DFT results

crystal, space group, case, functional, remark, result
GaAl7P8, P3m1, -, r2SCAN0, -, calculated smallest direct gap 3.789 eV
GeMgNa2Te4, "I-4, tetragonal", -, PBEsol, -, mean electron effective mass 0.60 electron masses
Al3AsPSb, "P3m1, trigonal", +1.6% isotropic strain within the (11-20) plane, PBEsol, -, volume 24.6 Å³ per atom
AlMnTe, "F-43m, cubic", -, TM, not the ground state, volume 21.6 Å³ per atom
VTaCSe2, P3m1, -, HSE06+D3(BJ), -, calculated band gap 0.00 eV
FrGaO2, "I-42d, tetragonal", -3.6% isotropic strain within the (001) plane, r2SCAN+D3(BJ)-ATM, without LO-TO splitting, highest zone-center phonon frequency 854 cm⁻¹
BaO6TiW, "P312, trigonal", -, LDA, doubtful, mean electron effective mass 2.27 electron masses
N4TaTi2Zr, "P2/m, monoclinic", -, r²SCAN, -, calculated band gap 0.00 eV
H4La4S2SeTe, "C2/m, monoclinic", -, HSE06, -, formation energy -1.68 eV per atom
AuCl3CsK3, "Pm-3m, cubic", +1.5% isotropic strain within the (111) plane, PBEsol, without LO-TO splitting, highest zone-center phonon frequency 152 cm⁻¹
HfO4Si, "I41/a, tetragonal", same cell size and shape as HfGeO4, HSE06+BSE, -, binding energy of the lowest direct exciton 0.869 eV; energy of the lowest bright exciton 5.654 eV; refractive index at 589 nm with excitons 2.050
BrCl4IRb2Se, "I4mm, tetragonal", -, AFQMC, -, cohesive energy 2.517 eV/atom
AgCuPt, "P4/nmm, tetragonal", -, HSE06, -, lowest optical phonon at the zone centre (negative if imaginary) 61.48 cm⁻¹
I5InK2, "C2, monoclinic", -, r²SCAN, -, formation energy -1.30 eV per atom
Ba2Cr2OSe2F2, I4/mmm, -, PBEsol+DMFT, not the ground state, largest lasting moment of a d shell in the paramagnet 3.873 μB; largest instantaneous moment of a d shell 3.933 μB
Al3Ga4N7, "R3m, rhombohedral", -, r²SCAN, without LO-TO splitting, highest zone-center phonon frequency 838 cm⁻¹
Cd2Mg3S6Zn, "P3m1, trigonal", -, optB86b-vdW, -, hole mass (harmonic mean over directions) 0.586 m_e
LaPdRuY, "F-43m, cubic", -, rVV10, -, volume 22.8 Å³ per atom
CdGaAlSSe3, P1, -, PBEsol, -, elastic Debye temperature 240.1 K
Cl6CsLiTe, "P312, trigonal", at a pressure of 6 GPa, r²SCAN, doubtful: two programs disagree under PBEsol, birefringence (extraordinary less ordinary index) -0.031
FeIn2Mn, "P4/mmm, tetragonal", -, HISS, doubtful: it relaxed to a cell whose proportions differ from the given one's by over 8%, calculated band gap 0.00 eV
KNaAu2Se2, Amm2, -, HSE06, -, formation energy -0.75 eV per atom
Sc3CPb, Pm-3m, -, PET-OMAD-S (machine-learned potential), -, shear modulus (Hill average) 78.74 GPa; Young's modulus (Hill average) 186.1 GPa; elastic constant C11 219.7 GPa; elastic constant C12 36.16 GPa; elastic constant C44 71.07 GPa; Poisson's ratio (Hill average) 0.181
Al4MoPt2Rh, "P4mm, tetragonal", -, SOGGA11, -, density of states within about 0.2 eV of the Fermi level 0.595 states/eV per atom
Ba6MgS8Zn, "R32, rhombohedral", -, MACE-MPA-0 (machine-learned potential), -, elastic constant C44 19.43 GPa; Poisson's ratio (Hill average) 0.271; longitudinal speed of sound in a polycrystal 4.022 km/s; transverse speed of sound in a polycrystal 2.256 km/s; elastic Debye temperature 239.6 K
Cs2Se3Ti, "Cmcm, orthorhombic", +2% isotropic strain within the (010) plane, RS-DDH, -, calculated smallest direct gap 2.503 eV
BrCl4INa2S, "I4, tetragonal", -, PET-MAD-S 1.6 (machine-learned potential), -, formation energy -0.97 eV per atom
GaPdRhZn, "F-43m, cubic", -, r2SCAN+rVV10, -, formation energy -0.64 eV per atom
As3BGa3N, "Pmm2, orthorhombic", -, PBEsol, without LO-TO splitting, highest zone-center phonon frequency 602 cm⁻¹
Cs2VI3F, Immm, -, HSE06, -, longest distance from V to its first shell of neighbours 2.153 Å
La4O8Pt3, "I4/mmm, tetragonal", -, LDA, -, calculated band gap 0.00 eV
GaPbV4, "P4/mmm, tetragonal", -, SevenNet-l3i5 (machine-learned potential), -, formation energy 0.02 eV per atom